DFT results

Bis(cyclopentadienyl)dimethylhafnium adsorbed on a full inhibitor layer of acetylacetone (enol) (bound by Hacac → C5H7O2* + ½ H2; 2.5 per nm²) on bare ruthenium(0001) (1.57 nm² cell) was studied in r2SCAN+rVV10 (remark: not checked against measurements), where its molecular adsorption energy (negative if bound) equals -0.94 eV. Within ωB97M-V//r2SCAN+rVV10, HfCl4 adsorbed on a full inhibitor layer of aniline (bound by aniline → aniline*; 3.3 per nm²) on amorphous HfO2 with 6.7 × 10¹⁴ F atoms/cm² (1.19 nm² cell) (remark: not checked against measurements; one patch of a glass that a learned potential made; the slab has a lower form) is found to have a molecular adsorption energy (negative if bound) of -0.63 eV. H2 adsorbed on hydroxylated monoclinic ZrO2(-111), with 4.5 bridging OH per nm², carrying the product of Ru(dmbd)(CO)3 → Ru(dmbd)(CO)2* + CO (1.33 nm² cell) was studied in ωB97M-V//r2SCAN+rVV10 (remark: not checked against measurements), where its molecular adsorption energy (negative if bound) equals -0.22 eV. Tetrakis(dimethylamido)hafnium adsorbed on a full inhibitor layer of FC6H4NH2 (bound by FC6H4NH2 → C6H5NF* + ½ H2; 2.7 per nm²), less one molecule per cell, on bare tungsten(110) (1.48 nm² cell) was studied in r2SCAN+rVV10 (remark: not checked against measurements), where its molecular adsorption energy (negative if bound) equals -1.17 eV. Within rev-vdW-DF2//r2SCAN+rVV10, tricarbonyl(trimethylenemethane)ruthenium adsorbed on a full inhibitor layer of butylsilane (bound by SiH3(nBu) → SiC4H11* + ½ H2; 5.6 per nm²), less one molecule per cell, on clean TiN (100) facet (1.78 nm² cell) (remark: not checked against measurements) is found to have a molecular adsorption energy (negative if bound) of -0.47 eV. MoO2Br2 adsorbed on wurtzite CoO(0001) with 5.7 bridging OH per nm² (a model of cobalt's native oxide) (1.40 nm² cell) was studied in rev-vdW-DF2//r2SCAN+rVV10 (remark: not checked against measurements; includes a rearrangement of the surface; this method nearly closes the oxide's gap), where its molecular adsorption energy (negative if bound) equals -2.76 eV. MoCl5 adsorbed on a full inhibitor layer of butanal (bound by butanal → C4H7O* + ½ H2; 5.4 per nm²) on bare platinum(111) (1.67 nm² cell) was studied in r2SCAN+rVV10 (remark: not checked against measurements; the adsorbed precursor is ionized, so this holds only at about one per cell; the reference layer relaxed to a lower form), where its molecular adsorption energy (negative if bound) equals -0.94 eV. TiI4 adsorbed on a full inhibitor layer of butanethiol (bound by BuSH → C4H9S* + ½ H2; 6.1 per nm²), less one molecule per cell, on bare copper(111) (1.48 nm² cell) was studied in rev-vdW-DF2//r2SCAN+rVV10 (remark: not checked against measurements), where its molecular adsorption energy (negative if bound) equals -0.77 eV. Within r2SCAN+rVV10, MoO2Cl2 adsorbed on a full inhibitor layer of acetic acid (bound by AcOH + OH* → C2H3O2* + H2O; 5.4 per nm²) on non-crystalline Al2O3 with 7.2 surface OH groups per square nanometer (1.11 nm² cell) (remark: not checked against measurements; one patch of a glass that a learned potential made; the reference layer relaxed to a lower form; the slab has a lower form) is found to have a molecular adsorption energy (negative if bound) of -0.94 eV. Within rev-vdW-DF2//r2SCAN+rVV10, MoCl5 adsorbed on a full inhibitor layer of benzenethiol (bound by PhSH → C6H5S* + ½ H2; 2.0 per nm²), less one molecule per cell, on bare Mo(110) (1.54 nm² cell) (remark: not checked against measurements; its electronic state is in doubt) is found to have a molecular adsorption energy (negative if bound) of -6.48 eV. Within rev-vdW-DF2//r2SCAN+rVV10, bis(ethylcyclopentadienyl)ruthenium adsorbed on a full inhibitor layer of acetic acid (bound by AcOH + OH* → C2H3O2* + H2O; 4.1 per nm²) on amorphous MoO3 with 4.1 OH/nm² (model of the native oxide on Mo) (1.46 nm² cell) (remark: not checked against measurements; a structure isn't fully relaxed; its electronic state is in doubt; one patch of a glass that a learned potential made; the reference layer relaxed to a lower form) is found to have a molecular adsorption energy (negative if bound) of -0.63 eV. Within r2SCAN+rVV10, MoO2Cl2 adsorbed on a full inhibitor layer of (dimethylamino)trimethylsilane (bound by SiMe3(NMe2) + H* → SiC3H9* + C2H7N; 3.3 per nm²) on Si0.5Ge0.5(100) whose mixed Si-Ge dimers bear OH on Si and H on Ge, on alternating sides of the row (1.22 nm² cell) (remark: not checked against measurements; one random arrangement of the alloy) is found to have a molecular adsorption energy (negative if bound) of -0.43 eV. Within rev-vdW-DF2//r2SCAN+rVV10, MoO2Cl2 adsorbed on a full inhibitor layer of phenol (bound by phenol + OH* → C6H5O* + H2O; 4.1 per nm²), less one molecule per cell, on non-crystalline SiO2 with 4.1 surface OH groups per square nanometer (1.45 nm² cell) (remark: not checked against measurements; one patch of a glass that a learned potential made; the slab has a lower form) is found to have a molecular adsorption energy (negative if bound) of -0.43 eV. Within rev-vdW-DF2//r2SCAN+rVV10, MoF6 adsorbed on β-Si3N4(0001) with 6.0 Si-H and 6.0 NH per nm² (1.50 nm² cell) (remark: not checked against measurements; includes a rearrangement of the surface; the adsorbed molecule has a nearly broken bond) is found to have a molecular adsorption energy (negative if bound) of -1.17 eV. Bis(cyclopentadienyl)ruthenium adsorbed on bare WC(0001), W-terminated (0.88 nm² cell) was studied in optB88-vdW//r2SCAN+rVV10 (remark: not checked against measurements; a lower, reacted state exists; the adsorbed molecule has a nearly broken bond), where its molecular adsorption energy (negative if bound) equals -1.87 eV. Within r2SCAN+rVV10, H2 adsorbed on Si(100)-(2×1), with one H on each dimer atom, carrying the product of Si-H* + Ru(EtCp)(dmpd) → Si-Ru(EtCp)* + Hdmpd (1.18 nm² cell) (remark: not checked against measurements; the reference surface relaxed to a lower form) is found to have a molecular adsorption energy (negative if bound) of -0.25 eV. Within optB88-vdW//r2SCAN+rVV10, tricarbonyl(trimethylenemethane)ruthenium adsorbed on a full inhibitor layer of aniline (bound by aniline + OH* → C6H6N* + H2O; 4.3 per nm²), less one molecule per cell, on non-crystalline InGaZnO4 with 6.9 surface OH groups per square nanometer (1.16 nm² cell) (remark: not checked against measurements; one patch of a glass that a learned potential made; the slab has a lower form) is found to have a molecular adsorption energy (negative if bound) of -0.90 eV. MoCl5 adsorbed on a full inhibitor layer of aniline (bound by aniline → C6H6N* + H*; 3.6 per nm²) on bare Si-Co-Si-terminated CoSi2(111) surface (1.10 nm² cell) was studied in rev-vdW-DF2//r2SCAN+rVV10 (remark: not checked against measurements; the adsorbed precursor is ionized, so this holds only at about one per cell), where its molecular adsorption energy (negative if bound) equals -0.98 eV. Within rev-vdW-DF2//r2SCAN+rVV10, H2 adsorbed on AlN(0001), with NH2 on three in four of the top Al atoms and NH3 on the rest, carrying the product of N-H* + Ru(acac)3 → N-Ru(acac)2* + Hacac (1.00 nm² cell) (remark: not checked against measurements; the polar slab has an unscreened field; the precursor's own reaction is doubtful) is found to have a molecular adsorption energy (negative if bound) of -0.10 eV. HfCl4 adsorbed on a full inhibitor layer of aniline (bound by aniline → C6H6N* + H*; 1.7 per nm²) on clean RuO2 (110) facet (1.18 nm² cell) was studied in optB88-vdW//r2SCAN+rVV10 (remark: not checked against measurements; its electronic state is in doubt; r2SCAN+rVV10's magnetism here may be an artefact), where its molecular adsorption energy (negative if bound) equals -2.85 eV. Within rev-vdW-DF2//r2SCAN+rVV10, MoO2Cl2 adsorbed on a full inhibitor layer of trimethoxy(propyl)silane (bound by Si(nPr)(OMe)3 + H* → SiC5H13O2* + CH4O; 2.0 per nm²) on a-WO3 with 4.1 OH/nm² (W native oxide model) (1.46 nm² cell) (remark: not checked against measurements; one patch of a glass that a learned potential made) is found to have a molecular adsorption energy (negative if bound) of -0.54 eV. MoO2Cl2 adsorbed on a full inhibitor layer of aniline (bound by aniline → C6H6N* + ½ H2; 3.0 per nm²) on bare rhodium(111) (0.99 nm² cell) was studied in rev-vdW-DF2//r2SCAN+rVV10 (remark: not checked against measurements; its electronic state is in doubt; r2SCAN+rVV10's magnetism here may be an artefact), where its molecular adsorption energy (negative if bound) equals -0.87 eV. (benzene)(1,3-cyclohexadiene)ruthenium adsorbed on clean C54-TiSi2(001) surface (1.57 nm² cell) was studied in optB88-vdW//r2SCAN+rVV10 (remark: not checked against measurements; the adsorbed molecule has a nearly broken bond; the slab has a lower form), where its molecular adsorption energy (negative if bound) equals -3.09 eV.